Calculated properties

## platinum (Fm-3m, No. 225), biaxially strained by +2.4% in the (111) plane
LAK results
total DOS at the Fermi energy: 1.798 states/eV per atom
average Fermi velocity: 4.105 10⁵ m/s
energy relative to the unstrained structure: 7.531 meV per atom
average of the two in-plane principal stresses (tension taken as positive): 3.567 GPa

## lithium zinc antimonide (P4/nmm, No. 129), biaxially strained by +1.5% in the (100) plane, cell otherwise fixed
MACE-MPA-0 (machine-learned potential) results
energy relative to the unstrained structure: 1.689 meV per atom
average of the two in-plane principal stresses (tension taken as positive): 0.839 GPa

## SnGe (P63mc), +2.4% biaxial strain in the (11-20) plane
GFN1-xTB (tight binding) results
remark: without LO-TO splitting
maximum zone-center phonon frequency (no LO-TO splitting): 230 cm⁻¹

## Al3AsP2 (P3m1, No. 156), +1.5% strain along the [1-100] axis, no transverse cell relaxation
SCAN results
calculated bandgap energy: 1.77 eV